Simulation summary

crystal, functional, remark, molybdenum-phosphorus distance in the activated complex (bond being broken) [Å], magnitude of the TS imaginary frequency with the slab atoms held fixed [cm⁻¹], "Q_ads^TS (Bader, net) [e]", "ZPE correction to E_a,fwd [eV]"
the reaction MoP(PF3)4* → MoP(PF3)3* + PF3* on Mo/N-terminated β-Mo2N(001), rev-vdW-DF2, "the barrier may be too low, as DFT didn't follow the whole path; an earlier saddle may be higher", 3.95, 49, -1.49, -0.05